crystal; symmetry; system; functional; result
IrSi; Pnma; Rh diffusion by exchange with a vacancy, Ir-substitutional, in a pair with V_Ir, axes chosen so that c > a > b; r2SCAN; "Bader charge on Rh at the saddle point -0.82 e; magnetic moment of Rh at the transition state 0 μ_B; saddle-point relaxation volume -2.3 Å^3; minimum Rh-Si distance at the transition state 2.39 Å; minimum Rh-Ir distance at the transition state 2.82 Å"
VN; P-6m2; Rh interstitial migration; r2SCAN; "rhodium Bader net charge in the minimum-energy state -0.20 e; magnetic moment of Rh in the lowest-energy state 0 μ_B; ground-state relaxation volume 23.8 Å^3; shortest Rh–N interatomic distance in the most stable configuration 1.84 Å; shortest Rh–V interatomic distance in the most stable configuration 2.17 Å"